* monoclinic hafnia (P2_1/c), H–C defect pair (H_i–C_O): HSE06 (remark: C_O–H_i(+7) may not be converged) metastable (+7/+6) thermodynamic transition level above the valence band edge 2.16 eV, metastable (+7/+6) thermodynamic transition level below the conduction band edge 3.53 eV